As3N5 (C2/c, No. 15), pressurized to 5 GPa
functional: r2SCAN meta-GGA
direction-averaged hole mass mh (harmonic mean): 0.978 m₀

ScO2 (C2/m)
functional: HSE06 hybrid DFT
remark: doubtful: the k-points may have missed a band edge, or a crossing of bands
electron band mass: 1.52 m₀

Cu3Au-type VPt3, under biaxial strain of +1% in the (001) plane
functional: PBEsol+DMFT
highest long-lived on-site d-electron moment in the paramagnetic (PM) phase: 1.315 μ_B
largest unscreened (instantaneous) d-shell local moment: 2.195 μ_B
effective mass enhancement: 2.057

Hf2TiS5Se (P3m1)
functional: N12-SX
calculated band gap: 0.7 eV

MgPt2Ni (P4/mmm), spins ferromagnetic
functional: DFT-LDA
magnetization M: 0.0 μ_B/atom

K2NaLaF6 (I4/m, No. 87), under biaxial strain of -0.75% in the (001) plane
functional: vdW-DF3-opt1
calculated direct band gap: 6.215 eV

Li2HgSiSe3Te (Cc, No. 9)
functional: r2SCAN meta-GGA
formation energy from the elements: -0.8 eV per atom

AuSnSb (C2, No. 5)
functional: TM
remark: doubtful: it relaxed to a cell whose proportions differ from the given one's by over 8%
formation energy from the elements: 0.0 eV per atom

W2VSnS8 (Imm2, No. 44)
functional: HSE12s
calculated band gap: 0.0 eV

Ag3P11 (Cm, No. 8), under biaxial strain of -2% in the (100) plane
functional: r2SCAN meta-GGA
median optical excitation energy: 4.167 eV
energy difference ΔE with respect to the unstrained lattice: 6.425 meV per atom
mean in-plane normal stress in the tension-positive convention: -2.515 GPa

NbW2Mo8 (C2/m, No. 12), under biaxial strain of -1.6% in the (010) plane
functional: r2SCAN meta-GGA
a: 9.850 Å
b: 3.200 Å
lattice parameter c: 11.24 Å
mass per unit volume: 11.94 g/cm³
avg. NN distance rNN: 2.708 Å
minimum distance from Nb to its nearest neighbors: 2.737 Å

CS2 (P42/mnm, No. 136)
functional: vdW-DF
V/N: 27 A^3/atom